Calculated properties

Al3Sc, open step along [11-2] on the (111) surface, L12 structure, unreconstructed, one layer high, from the vicinal (243) surface with terraces 8.6 Å wide, second lowest-energy edge termination in PBEsol at midway chemical potentials, whose least coordinated atom is Al with 6 neighbours, with 0.33 fewer Sc atoms per period than the crystal and its terraces would have, for the Al atom with 10 neighbours within 3.46 Å | GGA-PBEsol | outward displacement from the bulk site (normal to the vicinal surface) 0.15 Å | mean change in its bond lengths from the bulk 0.8 %
aqueous half-reaction [Fe(H2O)6]³⁺ + e⁻ ⇌ [Fe(H2O)6]²⁺ | PBE0-D3(BJ)/SMD//B3LYP-D4 with no outer waters and a literature proton hydration energy (remark: the same calculation in ωB97M-V/SMD missed its lab check; the method's mean absolute error on like measurements is 0.38 V) | standard reduction potential vs SHE 1.67 V
elementary step CHCC* + * → CH* + C2* on Al-terminated Al<sub>3</sub>Ta(110) | rev-vdW-DF2 | C-C distance in the transition state (breaking bond) 1.85 Å | magnitude of the transition state's imaginary frequency (rigid slab) 380 cm-1 | net Bader charge on the adsorbate in the transition state -3.39 e | zero-point correction to the forward barrier -0.09 eV
fluorine interstitial defect in a-In-Ga-O, In/Ga = 1/5, fluoride site at q = -1, bond lengths F–Ga 1.96 Å and F–In 2.22 Å, E<sub>F</sub> at the CBM, referenced to ½F<sub>2</sub> | HISS (remark: a learned potential made the glass; not checked against measurements; one site in one model) | formation energy (charge -1) -3.74 eV
zinc-blende indium(III) phosphide (F-43m, #216), point defect W<sub>In</sub>, μ<sub>i</sub> = μ<sub>i</sub>(pure element) for every species | HSE06 (remark: a hybrid suits this metal reservoir poorly; not checked against measurements) | formation energy with Fermi level in mid gap 2.40 eV | most stable charge with Fermi level in mid gap 1 e | formation energy with Fermi level at valence band top (charge +1) 1.70 eV | formation energy with Fermi level at valence band top (charge 0) 2.85 eV
In–P bond scission in aqueous In(OH)<sub>2</sub>(H<sub>2</sub>O)-PH<sub>2</sub>, a molecular model of InP, by H2O with the aid of NH<sub>3</sub>, microsolvated by 3 additional H2O, c(etchant) = 1 mol/L, bond hydrolysis | ωB97M-V/SMD//B3LYP-D4 (remark: this method missed its lab check; the metal has fewer neighbors than in many solids, so may react far more easily than its film; the metal may hold too few waters; ωB97M-V's barriers on metals are below measured ones) | gas-phase electronic part of the Gibbs energy barrier at 25 °C 115.3 kJ/mol | continuum solvation part of the Gibbs energy barrier at 25 °C 9.8 kJ/mol | zero-point part of the Gibbs energy barrier at 25 °C -19.4 kJ/mol | thermal enthalpy part of the Gibbs energy barrier at 25 °C -0.1 kJ/mol | entropic (-TΔS) part of the Gibbs energy barrier at 25 °C 1.6 kJ/mol
beta-silicon nitride (P6<sub>3</sub>/m, #176), O<sub>N</sub>–B<sub>Si</sub>, charge 0, Cs symmetry, local vibrational mode: the only one, mainly a stretch of N-B | r²SCAN (remark: may lie within the host's longitudinal optical band) | share of the mode's kinetic energy (on the defect's B) 0.46 | share of the mode's kinetic energy (on an N 1.47 Å from the defect's B) 0.24 | share of the mode's kinetic energy (on an N 1.51 Å from the defect's B, the higher in share of 2 such) 0.03 | share of the mode's kinetic energy (on an N 1.51 Å from the defect's B, the lower in share of 2 such) 0.03 | angle of the motion from the c axis (for the defect's B) 88 degrees
wurtzite gallium(III) nitride, point defect Vac<sub>Ga</sub>, ground-state configuration in each charge state | HSE06 (remark: the spin is unsure; not checked against measurements) | transition level above the valence band top at a hydrostatic volume change of -1.5% (0/-1) 1.466 eV | transition level above the valence band top at a hydrostatic volume change of +1.5% (0/-1) 1.452 eV | transition level above the valence band top at -2% biaxial strain in the (001) plane (0/-1) 1.366 eV | transition level above the valence band top at +2% biaxial strain in the (001) plane (0/-1) 1.382 eV | transition level above the valence band top at -1% strain under uniaxial stress along [100] in the most favourable orientation (0/-1) 1.409 eV | transition level above the valence band top at +1% strain under uniaxial stress along [100] in the most favourable orientation (0/-1) 1.434 eV
ZrO2 (Pca21), interstitial B | DD-RSH-CAM (remark: a lower state may be missing; this method missed its lab check) | transition level above valence band (+3/-1) 4.88 eV | transition level below conduction band (+3/-1) 1.59 eV
dissociative electron capture by FeO to give Fe + O⁻ in the gas phase | B2GP-PLYP-D3(BJ)//ωB97X-D3(BJ) (remark: not checked against measurements) | thermochemical threshold energy at 0 K 1.99 eV
gas-phase reaction HF + SiH(NH2)3 → H2 + SiF(NH2)3, second reactant: a molecular model of a hydride on nitride; surface modeled: silicon nitride | transition-state theory with Eckart tunneling on PBE0-D3(BJ)//ωB97X-D3(BJ) (remark: not checked against measurements) | log10 of the rate constant in cm³ molecule⁻¹ s⁻¹ (100 °C, high-pressure limit) -24.3 | log10 of the rate constant in cm³ molecule⁻¹ s⁻¹ (200 °C, high-pressure limit) -22.1 | log10 of the rate constant in cm³ molecule⁻¹ s⁻¹ (300 °C, high-pressure limit) -20.7 | log10 of the rate constant in cm³ molecule⁻¹ s⁻¹ (400 °C, high-pressure limit) -19.6
oxygen vacancy with incorporated hydrogen near the interface between amorphous SiO<sub>2</sub> and the amorphous InGaZnO<sub>4</sub> beneath it, a-SiO<sub>2</sub> side of interface 1, d = 1.6 Å | HSE06 (remark: one site in one model; a nearby site is lower; a lower state of another sort isn't counted; the passivant doesn't stay bonded at the defect; not checked against measurements) | binding energy (positive if bound) relative to a free H atom (charge +1 before and after) 4.30 eV
Al(CH<sub>3</sub>CH(CH<sub>2</sub>)CH<sub>3</sub>)F<sub>2</sub>/RhAl(110) (Al/Rh-terminated) | rev-vdW-DF2 (remark: this method missed its lab check) | adsorption energy (negative if bound) -2.01 eV | formation energy (against Al(s), CH4(g), HF(g) and H2(g)) -2.13 eV
decomposition of surface-bound NHNH to surface-bound NHN and hydrogen adatom on Ru(10-11) | harmonic transition-state theory on r2SCAN+rVV10//rev-vdW-DF2 (remark: the same calculation in rev-vdW-DF2 missed its lab check on barriers) | log10 of the forward rate constant in s⁻¹ (200 °C) 4.2 | log10 of the forward rate constant in s⁻¹ (300 °C) 5.9 | log10 of the forward rate constant in s⁻¹ (400 °C) 7.0 | log10 of the backward rate constant in s⁻¹ (300 °C, per site at unit coverages) 2.6 | log10 of the reaction probability per collision from the gas (300 °C) 0.0
ferroelectric orthorhombic hafnia, point defect Sn<sub>Hf</sub> | r2SCAN with HSE06 band edges (remark: the host's gap may be too narrow; the carriers probably lie mostly on the host's atoms) | transition level above valence band (0/-2) 4.39 eV | transition level below conduction band (0/-2) 1.69 eV
4H-silicon carbide (P6<sub>3</sub>mc, #186), point defect N<sub>i</sub>, 4H polytype, charge -1, atom: Si with 1 N at 1.63 Å and 3 C at 1.85 to 1.88 Å, 1.6 Å from the defect | r2SCAN ΔSCF (remark: such values missed their lab check; the frozen core may make Si's shifts 10 to 20% too large) | core-level Si 2p binding-energy shift (relative to the same site in the perfect crystal) -0.99 eV | core-level Si 2p binding-energy shift (relative to the mean over Si's sites in the perfect crystal) -0.97 eV | initial-state part of the Si 2p shift (relative to the same site in the perfect crystal) -1.05 eV | final-state (screening) part of the Si 2p shift (relative to the same site in the perfect crystal) 0.06 eV
a shorted capacitor of wurtzite AlN (0001) between W(110) electrodes, 12 cation planes thick, bcc W strained to fit the film, abrupt single-domain model | r2SCAN+rVV10 (remark: not checked against measurements) | out-of-plane polarization in the film's middle as a share of the bulk's 101 %
decomposition of surface-bound CH<sub>3</sub>C(CH<sub>2</sub>)OH to surface-bound CH<sub>2</sub>C(CH<sub>2</sub>)OH and hydrogen adatom on Cu(111) | optB88-vdW//rev-vdW-DF2 (remark: the same calculation in rev-vdW-DF2 missed its lab check) | activation barrier from the adsorbed reactant 1.26 eV | energy of the transition state relative to the gas-phase reactant 0.58 eV
ZnO (space group P63mc) doped with 2.6×10²¹ cm⁻³ Sn (6.25% of the Zn sublattice), periodic charge-neutral doping, pristine r2SCAN lattice constants, SOC not included | HSE06 on r2SCAN geometries (remark: not checked against measurements) | calculated mean energy of the Sn s level in the gap (above the valence band edge) 1.80 eV | calculated bottom of the Sn s level in the gap (above the valence band edge) 1.73 eV | calculated top of the Sn s level in the gap (above the valence band edge) 2.00 eV | filling of the Sn s level in the gap 100 % | share on Sn of the Sn s level in the gap 30 %
otherwise clean Si(001)-2×1, reaction H* + H* → H2(g) (recombinative desorption) at facing atoms of two dimer rows (Si-H and Si-H), 2.36 nm² cell | r2SCAN+rVV10 (remark: a bare dimer is flat rather than buckled in some state; its electronic state is in doubt) | zero-point correction to the activation barrier -0.15 eV
otherwise hydrogen-covered silicon (001)-(2×1) surface, reaction GeH3* → GeH* + H2(g) (elimination from an adsorbed fragment; the group's H leaves with one of its own H atoms) at the two atoms of one dimer (Ge-GeH3 and Ge-H), in-plane supercell area 2.36 nm² | r2SCAN+rVV10 (remark: not checked against measurements) | reaction energy (to the separated products) 1.41 eV | reaction energy (to the adsorbed products, before desorption) 1.39 eV | desorption energy of the gaseous product 0.02 eV
splitting of a free WF<sub>3</sub>(NH<sub>2</sub>) molecule into neutral WF<sub>2</sub>(NH<sub>2</sub>) and F fragments | B2GP-PLYP-D3(BJ)//ωB97X-D3(BJ) (remark: not checked against measurements; a ground state's spin is unsure) | bond dissociation energy at 0 K 5.21 eV
amorphous multicomponent oxide with In, Ga and Zn cations in a mole ratio of 2:2:1, Ga atom (bonded to 4 O at 1.82 to 1.92 Å), pristine, quenched model 5 | LAK on r2SCAN geometries (remark: such values missed their lab check; a learned potential made the glass) | quadrupole coupling C_Q of ⁷¹Ga -19.4 MHz
TiN(111) covered by a complete O layer continuing the N sublattice, with H on one third of the O atoms, aniline adsorbed, at a gas pressure of 10 Pa, in a 0.93 nm² simulation cell | transition-state theory on optB88-vdW//r2SCAN+rVV10 (remark: not checked against measurements) | log10 of the equilibrium fractional coverage by the intact molecule, ignoring reactions (250 °C) -3.9
gaseous CoCp2, name: bis(cyclopentadienyl)cobalt | ωB97M-V//ωB97X-D3(BJ) (remark: a ground state's spin is unsure) | Co 3d share of the orbital emptied by vertical ionization 54 % | C 2p share of the orbital emptied by vertical ionization 46 % | root-mean-square radius of the orbital emptied by vertical ionization 1.8 Å
W(110) (clean surface), C atom (bonded to 3 C) of intact adsorbed Ru(EtCp)2, adsorbed at an areal density of 0.88/nm² | r2SCAN+rVV10 (remark: partly dissociated, with a bond stretched by over 18%) | shortest bond length C-C 1.40 Å | longest bond length C-C 1.49 Å | height above the adsorbate-free surface's top heavy atom 3.2 Å
CaAu2Si2 (I4/mmm), r2SCAN structure | HSE06 + Boltzmann transport with a constant relaxation time (remark: the same calculation in r2SCAN missed its lab check on Hall coefficients for a constant mean free path) | ordinary weak-field Hall coefficient at 295 K (negative if electron-like) (field along a) -0.338 ×10⁻¹⁰ m³/C | ordinary weak-field Hall coefficient at 295 K (negative if electron-like) (field along c) -0.226 ×10⁻¹⁰ m³/C | ordinary weak-field Hall coefficient at 295 K (negative if electron-like) (averaged over directions) -0.301 ×10⁻¹⁰ m³/C
the reaction Al(C2H5)3Cl* + NiCl* → Al(C2H5)2Cl* + Ni(C2H5)Cl* on Al/Ni-terminated NiAl(110) | harmonic transition-state theory on RPBE//rev-vdW-DF2 (remark: only an estimate, as no saddle converged) | log10 of the forward rate constant in s⁻¹ (200 °C, per site at unit coverages) 13.0 | log10 of the forward rate constant in s⁻¹ (300 °C, per site at unit coverages) 13.1 | log10 of the forward rate constant in s⁻¹ (400 °C, per site at unit coverages) 13.1 | log10 of the backward rate constant in s⁻¹ (300 °C, per site at unit coverages) 4.8
Pca2₁ Hf<sub>0.5</sub>Zr<sub>0.5</sub>O<sub>2</sub> with 6.25% Ta on cation sites and 3.12% N on anion sites, unstressed, a single quasi-random Hf<sub>15</sub>Zr<sub>15</sub>Ta<sub>2</sub>O<sub>62</sub>N<sub>2</sub> supercell, uniform P reversal in which polar and spacer layers trade places | r²SCAN (remark: the same calculation in r2SCAN+rVV10 missed its lab check; another path to the same state is lower; real films switch at far lower fields) | intrinsic coercive field from the path's steepest slope (forward) 12.2 MV/cm | intrinsic coercive field from the path's steepest slope (backward) 11.1 MV/cm
La-doped antipolar orthorhombic Pbca Hf<sub>0.5</sub>Zr<sub>0.5</sub>O<sub>2</sub> with 6.25% La on the cation sites and 1.56% charge-compensating O vacancies on the O sites, on a (111) polar-phase template at 0% epitaxial strain, in its own energetically favored orientation, one Hf<sub>15</sub>Zr<sub>15</sub>La<sub>2</sub>O<sub>63</sub> quasirandom configuration | r2SCAN+rVV10 | effective coordination number of O 3.4 | mean bond length of O 2.144 Å
orthorhombic LaPd (Cmcm, #63) | r2SCAN + spin-orbit coupling (remark: not checked against measurements) | electron-phonon coupling constant λ 0.455 | transport electron-phonon coupling constant λ_tr (along a) 0.460 | transport electron-phonon coupling constant λ_tr (along b) 0.449 | transport electron-phonon coupling constant λ_tr (along c) 0.444 | logarithmic average phonon energy ω_log 8.04 meV
amorphous SiO2 with 4.1 OH per nm², tricarbonyl(2,3-dimethylbutadiene)ruthenium adsorbed on a full inhibitor layer of acetic acid (bound by AcOH + OH* → C2H3O2* + H2O; 3.4 per nm²), 1.45 nm² cell | transition-state theory on r2SCAN+rVV10 (remark: not checked against measurements; one patch of a glass that a learned potential made; the slab has a lower form; with estimated vibrations) | Arrhenius activation energy of molecular desorption (250 °C) 0.67 eV | log10 of the prefactor of molecular desorption in s⁻¹ (250 °C) 18.4 | log10 of the rate constant of molecular desorption in s⁻¹ (150 °C) 10.5 | log10 of the rate constant of molecular desorption in s⁻¹ (250 °C) 12.0 | log10 of the rate constant of molecular desorption in s⁻¹ (350 °C) 13.0